First-principles data

Task: estimate the r²SCAN result for BaCdGa₃ in I4̄m2.
Answer: DOS near EF (about ±0.2 eV) 0.328 states/eV per atom

Task: estimate the r2SCAN+D3(BJ) result for PtNO2F6 in Cmmm.
Answer: DOS near EF (about ±0.2 eV) 0.540 states/eV per atom, degree of spin polarisation around EF -93.77 % and largest local magnetic moment (spin contribution) 0.424 Bohr magnetons

Task: estimate the GGA-PBEsol result for MgYAu₂Cd₂ in P3̄m1 (+1% biaxial strain in the (0001) plane).
Answer: DOS near EF (about ±0.2 eV) 0.496 states/eV per atom, E_strain 2.762 meV per atom and average of the two in-plane principal stresses (tension taken as positive) 2.010 GPa

Task: estimate the OFR2 result for WMo₂Pt in Ama2 (on the lattice of TiMo2Pt).
Answer: DOS near EF (about ±0.2 eV) 0.937 states/eV per atom